Simulation summary

CaHgAs (C2/m) by r²SCAN -> electron band mass 0.18 mₑ
BeZn3SeTe3 (Amm2) by GGA-PBEsol (remark: doubtful) -> static dielectric constant κ 11
Hf2GaSi2 (Immm) by PET-OMat-S (machine-learned potential) -> lowest optical phonon frequency at Γ (imaginary shown as negative) 97.20 cm⁻¹
FeCo2Ga3 (P4/mmm), +3% biaxial strain in the (001) plane by r²SCAN -> net magnetization 0.5 μ_B/atom